DFT results

Task: estimate the rev-vdW-DF2 result for PbCl2F (I4/mmm) (remark: doubtful: it includes the strain energy of another functional's geometry).
Answer: enthalpy of mixing ΔH_mix from the Fm-3m end members PbF3 and PbCl3 -14.78 meV per atom

Task: estimate the PBEsol result for ClF5Pb2 (I4mm, tetragonal) (remark: doubtful: the cell and its end members may not have kept one structure).
Answer: enthalpy of mixing ΔH_mix from the Fm-3m end members PbF3 and PbCl3 -1.455 meV per atom